Q: What does HSE give for monoclinic Sn4Sb3AsS2Te8 (Cm, monoclinic) (remark: doubtful: it includes the strain energy of another functional's geometry)?
A: The mixing energy relative to Sn2Sb2STe4 and Sn2As2STe4 in the P-3m1 structure is 2.244 meV/atom.